Calculated properties

[PBEsol] Mg₃SeTe₂ (I4̄m2, no. 119): atomic volume = 31 A^3/atom
[PET-MAD-S 1.6 (machine-learned potential)] Mg-Zr-Cd compound MgZrCd (P4/nmm, no. 129) (remark: doubtful: it relaxed to a cell whose proportions differ from the given one's by over 8%): bulk modulus B = 60 GPa